## clean ZnO(10-10) (wurtzite), reaction Ti(OiPr)4 → Ti(OiPr)3* + OiPr* (dissociative adsorption), 1.34 nm² supercell
rev-vdW-DF2//r2SCAN+rVV10 results
remark: not checked against measurements
adsorption energy before reaction (negative if bound): -3.05 eV
reaction energy (from the separated reactants to the product): -2.28 eV
reaction energy (from the separated reactants to the product, at the best site found): -2.96 eV

## (100)-oriented LiF surface, ligand transfer F* + AlH(CH3)2 → H* + AlF(CH3)2, which hands H to a top Li atom (originally bonded to 5 F), 1.18 nm² supercell
rev-vdW-DF2//r2SCAN+rVV10 results
remark: not checked against measurements
adsorption energy before reaction (negative if bound): -1.10 eV

## hydroxylated α-cristobalite SiO2(101) with 4.9 single silanols per nm², reaction O-Mg(C5H5)* + O3 → O-Mg(C5H5O3)* (oxidant's insertion; following O-H* + MgCp2 → O-Mg(C5H5)* + CpH; the grafted Mg is bonded to one O and one OH of the surface), 1.63 nm² supercell
r2SCAN+rVV10 results
remark: not checked against measurements
adsorption energy before reaction (negative if bound): -0.29 eV
reaction energy (from the separated reactants to the product, at the best site found): -1.50 eV

## otherwise bare InP(110), reaction H2(g) + CH3* → H* + CH4(g) (exchange with a surface group; the molecule's H atom bonds to the surface group's C atom, and the rest of the molecule stays on the surface) at a surface In atom, P-H at a neighbouring site, 1.47 nm² periodic surface cell
HSE06-D3(BJ)//r2SCAN+rVV10 results
remark: not checked against measurements
adsorption energy before reaction (negative if bound): -0.13 eV
reaction energy (from the separated reactants to the separated products): -0.07 eV
reaction energy (from the separated reactants to the adsorbed products, before desorption): -0.35 eV
desorption energy of the gaseous product: 0.28 eV

## otherwise saturated H/Si(001)-(2×1) surface, reaction GeH3SiH3(g) → GeH3* + SiH3* (dissociative adsorption) at the two atoms of one dimer (bare Si and bare Si), cell area 2.36 nm²
rev-vdW-DF2//r2SCAN+rVV10 results
remark: not checked against measurements
adsorption energy before reaction (negative if bound): -0.56 eV
reaction energy (from the separated reactants to the product): -2.53 eV

## clean zb ZnS(110) slab, etch step *Zn + *SH + HBr(g) → *Zn-Br + H2S(g) (HBr turning SH into H2S; once the site has reacted with 1 HBr), 1.22 nm² supercell
HSE06-D3(BJ)//r2SCAN+rVV10 results
remark: not checked against measurements
adsorption energy before reaction (negative if bound): -0.69 eV
reaction energy (from the separated reactants to the separated products): -0.24 eV
reaction energy (from the separated reactants to the adsorbed products, before desorption): -1.31 eV
desorption energy of the gaseous product: 1.07 eV

## monoclinic ZrO2(-111) surface, hydroxylated to 2.3 terminal OH nm⁻² and 2.3 bridging OH nm⁻², with 2.3 H2O nm⁻², reaction O-H* + ZrCp(NMe2)3 → O-Zr(C5H5)(NMe2)2* + HNMe2 (first ligand exchange), 1.33 nm² supercell
r2SCAN+rVV10 results
remark: not checked against measurements
adsorption energy before reaction (negative if bound): -1.10 eV
reaction energy (from the separated reactants to the separated products): -1.64 eV
reaction energy (from the separated reactants to the separated products, at the best site found): -1.69 eV
reaction energy (from the separated reactants to the adsorbed products, before desorption): -1.35 eV

## (110)-oriented MgF2 surface, ligand transfer F* + AlCl3 → Cl* + AlFCl2, which hands Cl to a top Mg atom (originally bonded to 5 F), 1.58 nm² supercell
ωB97M-V//r2SCAN+rVV10 results
remark: not checked against measurements
adsorption energy before reaction (negative if bound): -2.42 eV

## clean Ge(001)-2×1, reaction B2H6(g) → BH3* + BH3* (dissociative adsorption; the two halves go to neighbouring atoms of two dimers in one row) at whichever two nearby dimer atoms give the lowest path (bare Ge and bare Ge), 2.56 nm² cell
r2SCAN+rVV10 results
remark: not checked against measurements
adsorption energy before reaction (negative if bound): -0.35 eV
reaction energy (from the separated reactants to the product): -0.04 eV
reaction energy (from the separated reactants to the product, at the best site found): -0.44 eV

## α-AlF3(01-12) (CN = 5 site), ligand transfer F* + Zn(CH3)2 → CH3* + ZnF(CH3), which hands CH3 to a top Al atom (originally bonded to 5 F), 1.92 nm² supercell
RPBE//r2SCAN+rVV10 results
remark: not checked against measurements
adsorption energy before reaction (negative if bound): -0.10 eV
reaction energy (from the separated reactants to the separated products): 1.72 eV
reaction energy (from the separated reactants to the adsorbed products, before desorption): 0.65 eV
desorption energy of the gaseous product: 1.07 eV

## clean InAs(110), etch step CHF3(g) → CHF2 (on 1 As) + F (on 1 In) (CHF3 breaking its C-F bond), cell area 1.57 nm²
HSE06-D3(BJ)//r2SCAN+rVV10 results
remark: not checked against measurements
adsorption energy before reaction (negative if bound): -0.28 eV
reaction energy (from the separated reactants to the product): -0.35 eV

## (001)-oriented tetragonal SrTiO3 with a clean TiO2-terminated surface, etch step Br2(g) → Br (on 1 O) + Br (on 1 Ti) (Br2 breaking its Br-Br bond), 1.21 nm² supercell
ωB97M-V//r2SCAN+rVV10 results
remark: not checked against measurements
adsorption energy before reaction (negative if bound): -0.47 eV
reaction energy (from the separated reactants to the product): -0.84 eV

## β-Si3N4(0001) with 6.0 NH2 and 6.0 NH per nm², reaction N-H* + SiMe(OMe)3 → N-SiMe(OMe)2* + MeOH (first ligand exchange), 1.50 nm² cell
rev-vdW-DF2//r2SCAN+rVV10 results
remark: not checked against measurements
adsorption energy before reaction (negative if bound): -0.61 eV
reaction energy (from the separated reactants to the separated products): -0.02 eV
reaction energy (from the separated reactants to the adsorbed products, before desorption): -0.16 eV
desorption energy of the gaseous product: 0.13 eV

## hydroxylated α-Al2O3(0001), with 15.3 bridging OH per nm², reaction O-H* + SiHMe3 → O-SiMe3* + H2 (first ligand exchange), 1.37 nm² cell
r2SCAN+rVV10 results
remark: not checked against measurements
adsorption energy before reaction (negative if bound): -0.48 eV
reaction energy (from the separated reactants to the separated products): 0.46 eV
reaction energy (from the separated reactants to the separated products, at the best site found): -0.97 eV
reaction energy (from the separated reactants to the adsorbed products, before desorption): 0.38 eV
desorption energy of the gaseous product: 0.07 eV

## H-terminated 4H-SiC(0001) (one H per surface Si atom), etch step (*C)Si(OH)3 + H2O(g) → *CH + Si(OH)4(g) (H2O breaking the last Si-C back bond; once the site has reacted with 2 H2O), cell area 0.98 nm²
HSE06-D3(BJ)//r2SCAN+rVV10 results
remark: not checked against measurements; on the hexagonally stacked one of this polytype's two terraces
adsorption energy before reaction (negative if bound): -0.54 eV

## H-covered AlN(000-1), reaction Mg(C5H5)2(g) + H* → MgC5H5* + C5H6(g) (exchange with a surface group; the molecule's C atom bonds to the surface group's H atom, and the rest of the molecule stays on the surface) at a surface N atom, H on three top atoms in four, 1.00 nm² cell
HSE06-D3(BJ)//r2SCAN+rVV10 results
remark: not checked against measurements
adsorption energy before reaction (negative if bound): -1.32 eV
reaction energy (from the separated reactants to the adsorbed products, before desorption): -1.03 eV
desorption energy of the gaseous product: 0.75 eV